Computed values

LDA gives Hf/(AlN)_14/GaN (ε = −2.4%, In in channel layer 2) (remark: planes in order from the GaN) a least buckling of a nitride plane of 0.57 Å. PBE gives HfN on nitride planes Al·Al·Al·Al·Al·Al·Al·Al·Al·Al on GaN at −2% strain (remark: planes in order from the GaN) a least buckling of a nitride plane of 0.60 Å, a depth of the electron gas of 11.1 Å and a subband splitting of 0.336 eV.